Simulation summary

- Pd5AuIn4 (space group #123), neutral vacancy on the gold sublattice, 40 atoms per supercell, pure elements as reference: DFT-r2SCAN defect formation energy 0.98 eV
- HfZr2V2N5 (space group #166), neutral vacancy on the hafnium sublattice, 40 atoms per supercell, pure elements as reference: DFT-r2SCAN (remark: doubtful) defect formation energy 1.89 eV
- Hf2AlN MAX phase, neutral aluminum antisite on the hafnium site, 32 atoms per supercell, pure elements as reference: OFR2 (remark: doubtful: it includes the strain energy of another functional's geometry) defect formation energy 2.36 eV
- SrGeP2O8 (space group C2/c), neutral P interstitial, 48-atom cell, from the pure elements: vdW-DF (remark: doubtful: it includes the strain energy of another functional's geometry) defect formation energy 4.53 eV